PdPtIn<sub>2</sub> intermetallic [Fm-3m]
functional: BEEF-vdW
elastic constant C44: 39.93 GPa
Poisson's ratio (Hill average): 0.396

Mo<sub>4</sub>Al intermetallic [I4/m]
functional: PET-OMat-S (machine-learned potential)
elastic constant C44: 110.0 GPa
Poisson's ratio (Hill average): 0.308
longitudinal speed of sound in a polycrystal: 6.249 km/s
transverse speed of sound in a polycrystal: 3.289 km/s
elastic Debye temperature: 438.4 K